Calculated properties

PBEsol+D3(BJ) run on CdAlSbSe [R3m], Bi substituting for Sb, 1 in 16 (remark: doubtful: it includes the strain energy of another functional's geometry) finished: substitution energy = 0.50 eV
DFT-PBEsol run on BeP2 [P21/c], (001) surface, 3.4 Å film finished: ionization energy = 5.50 eV
DFT (r2SCAN) run on Sc3MnS6 [R3] finished: lattice constant a = 6.367 Å, lattice constant c = 17.40 Å
hybrid DFT (HSE06) run on HfSc5Zn6 [Cmmm], (010)-oriented surface, d_slab = 7.0 Å finished: calculated band gap = 0.00 eV
HISS run on La3Mn2N5 [Immm], (100)-oriented surface, d_slab = 3.6 Å (remark: not the ground state) finished: largest spin moment on one atom = 3.509 μB
MACE-MPA-0 (machine-learned potential) run on CrRu2 [Pnma] finished: lowest optical phonon at the zone centre (negative if imaginary) = 85.06 cm⁻¹
DFT (r2SCAN) run on ordered HgS0.5Se0.5 [I-42d], (110)-oriented surface, d_slab = 8.5 Å finished: electron affinity = 4.74 eV
DFT (r2SCAN) run on Ti5Zn4Al [P4/mmm], (101) surface, 8.3 Å film finished: net moment = 0.63 μB/atom
DFT (r2SCAN) run on F4IrO2Rb2 [C2/m], (110)-oriented surface, d_slab = 5.2 Å finished: largest spin moment on one atom = 0.357 μB
hybrid DFT (HSE06) run on Ti3V, (110)-oriented film, about 11 Å thick, with hafnium in place of the outermost titanium (remark: doubtful: the average over energy may be far from the value at the Fermi level itself, and can even change the other way) finished: density of states within about 0.2 eV of the Fermi level = 0.684 states/eV per atom
PET-OMat-S (machine-learned potential) run on HfSb2Sr [R-3m] finished: volume = 30.2 Å³/atom
r2SCAN+SOC run on In2SSc2 [R-3m], (11-20)-oriented surface, d_slab = 7.0 Å (remark: doubtful) finished: density of states within about 0.2 eV of the Fermi level = 0.612 states/eV per atom
DFT (r2SCAN) run on CuMoTi6 [I4/mmm], (100)-oriented surface, d_slab = 8.6 Å finished: mean distance to the nearest neighbour = 2.608 Å, distance between the film's outermost nuclei = 6.333 Å, shortest distance between two atoms = 2.501 Å
DFT (r2SCAN) run on Ag2BeSiTe4 [I-4] finished: lattice constant a = 6.263 Å, lattice constant c = 11.45 Å
PET-OMat-S (machine-learned potential) run on IrNb2Ta [P4_2/mmc], neutral point defect Ir_Ta, 32 atoms per supercell, pure elements as reference finished: defect formation energy = -0.04 eV
hybrid DFT (HSE06) run on Au2SbSn [R-3m], (11-20)-oriented surface, d_slab = 8.1 Å finished: work function = 4.58 eV
DFT-PBEsol run on As2Cs5Cu [R-3m], (10-10)-oriented surface, d_slab = 5.3 Å finished: work function = 1.52 eV
DFT-PBEsol run on Au3V2 [P4/nmm], point defect In_Au (site 2 of 3), 1 of 24 replaced (remark: not the ground state; doubtful: the cells may be in different spin or electronic states, so their differences needn't come from the stated change) finished: lattice constant a = 3.292 Å, lattice constant c = 14.50 Å, mean distance from the doped site to its 14 nearest neighbours = 2.972 Å, change in volume per atom = 0.996 %
DFT (r2SCAN) run on PtTa [Pmma] finished: density of states within about 0.4 eV of the Fermi level = 0.726 states/eV per atom
DFT (r2SCAN) run on Mn2Fe3Pd3Ni2 [P4mm], (110) surface, 7.6 Å film (remark: not the ground state) finished: net moment = 2.04 μB/atom
DFT-PBEsol run on TaNbP2 [Pm] finished: volume = 14.9 Å³/atom
PBEsol+SOC run on CaCl4Mn [P2/m] finished: largest spin moment on one atom = 4.442 μB, largest orbital moment on one atom, in size = 0.002 μB
r2SCAN+D4 run on ordered K0.4Li0.6Br [C2/m], (010)-oriented surface, d_slab = 6.3 Å finished: ionization energy = 6.09 eV
hybrid DFT (HSE06) run on Mn4NbW [P-3m1], (10-10)-oriented surface, d_slab = 12.2 Å (remark: doubtful: the cells may be in different spin or electronic states, so their differences needn't come from the stated change) finished: work function = 4.36 eV
DFT (r2SCAN) run on RbKMnF6 [F-43m], (110) surface, 5.9 Å film finished: largest spin moment on one atom = 2.561 μB
hybrid DFT (HSE06) run on BiGaSn, (110)-oriented film, about 12 Å thick, with zinc in place of the outermost gallium (remark: doubtful) finished: density of states within about 0.2 eV of the Fermi level = 0.485 states/eV per atom
hybrid DFT (HSE06) run on CuTiZr [P4/nmm], vanadium at the Ti position, 1 of 8 replaced finished: density of states within about 0.4 eV of the Fermi level = 0.582 states/eV per atom
DFT-PBEsol run on Co2FeNi2Pt5 [P2/m] finished: longitudinal speed of sound in a polycrystal = 4.973 km/s, transverse speed of sound in a polycrystal = 2.653 km/s, elastic Debye temperature = 375.1 K
hybrid DFT (HSE06) run on wolframite-type scandium tantalate, point defect Zn_Sc, 1 of 4 replaced finished: substitution energy = 8.85 eV
DFT (r2SCAN) run on bcc iron [Im-3m], point defect W_Fe, 1 of 32 replaced finished: lattice constant a = 2.866 Å, mean distance from the doped site to its 8 nearest neighbours = 2.516 Å, change in volume per atom = -0.098 %
hybrid DFT (HSE06) run on Al3Co8Ga4Mn [Pm-3m] (remark: doubtful: it includes the strain energy of another functional's geometry) finished: energy of formation = -0.26 eV/atom
DFT-PBEsol run on CuGa3Nd2Zn4 [P-4m2] finished: density of states within about 0.4 eV of the Fermi level = 1.502 states/eV per atom, spin polarisation near the Fermi level = 69.88 %, largest spin moment on one atom = 3.281 μB